Computed values

At the LDA level, Ge3Si2 (R3m) (-0.8% biaxial strain in the (0001) plane) (remark: doubtful) shows an electron band mass of 0.25 m_0. According to LDA, ZnGaAlO4 (R3m) has an electron band mass of 0.28 m_0. At the PBE level, MgZnGe2O6 (R3) shows an electron band mass of 0.27 m_0. According to LDA, LiYO2 (I41/amd) (with the lattice vectors of LiInO2) has an electron band mass of 0.77 m_0. At the LDA level, InGa2AlO6 (R3) shows an electron band mass of 0.26 m_0. At the AM05 level, NaLiTa2O6 (R3) shows an electron band mass of 2.41 m_0. According to TPSS, Li2TaSbO6 (R3) has an electron band mass of 0.68 m_0. According to r2SCAN+rVV10, Hf3ZrS6Se2 (Pm) (+4.5% biaxial strain in the (001) plane, other dimensions held) has an electron band mass of 0.68 m_0. According to GLLB-SC, YAl3O6 (C2/m) has an electron band mass of 0.45 m_0. According to LDA, BaSrTi2O6 (Pmm2) (+1.6% axial strain in the [001] direction) has an electron band mass of 0.66 m_0. At the PBE+D3(BJ) level, CdZrO2Br2 (P4mm) shows an electron band mass of 0.41 m_0. According to PBEsol, an ultrathin sheet of P2Se3 (ΔL/L0 = +2% along the in-plane direction orthogonal to a shortest lattice vector, other dimensions clamped) has an electron band mass of 0.92 m_0. At the r2SCAN level, BaSr2Cl6 (P-6) (biaxially strained by -4.5% in the (0001) plane, cell otherwise fixed) shows an electron band mass of 0.56 m_0. According to r2SCAN, ZrSi2GeO8 (P-1) has an electron band mass of 0.63 m_0. According to r2SCAN+D3(BJ), HfS2 (P63mc) has an electron band mass of 0.63 m_0. At the PBEsol level, SrZrN2 (P4/nmm) (at 20 gigapascals) (remark: doubtful) shows an electron band mass of 0.25 m_0.